We ran r2SCAN on C bound to the N vacancy in Ta₅N₆ (P6₃/mcm) (remark: not checked against measurements; the real crystal is probably full of vacancies, unlike this ideal one) and found that its log10 of the vacancies per host atom needed to trap half of the C (100 °C) is -72.0, its log10 of the vacancies per host atom needed to trap half of the C (400 °C) is -40.1 and its log10 of the vacancies per host atom needed to trap half of the C (800 °C) is -25.3. We ran PBEsol on C diffusion along the coincidence interface of Mo(110) with TiN(001) (12:10 lattice match, 26.2° rotation, strains of -1.9% and -4.1% in TiN) (remark: the same calculation in r2SCAN missed its lab check; an idealized interface) and found that its segregation energy from its most stable site in bulk Mo (negative if bound) is -2.74 eV.